hydrolysis of the In–As bond in the InAs cluster model InCl₂(H₂O)-AsH₂ by H2O in aqueous solution, 3 further explicit waters, in pure water, hydrolysis
functional: ωB97M-V/C-PCM//B3LYP-D4
remark: this method missed its lab check; includes the metal's uptake of water; the metal may hold too few waters
relative free energy of the product complex (PC) at 25 °C, with the sum of the isolated reactants set to zero: 35.8 kJ mol⁻¹

Ge-Ge bond scission of the Ge model cluster Ge(OH)₃-GeH₃ by F⁻ in the presence of NH₄⁺ in water, 3 further explicit waters, etchant at 1 mol/L, its parts already together, associative path
functional: LC-ωPBE-D3(BJ)/SMD//B3LYP-D4
remark: this method missed its lab check
relative free energy of the product complex (PC) at 25 °C, with the sum of the isolated reactants set to zero: 47.3 kJ mol⁻¹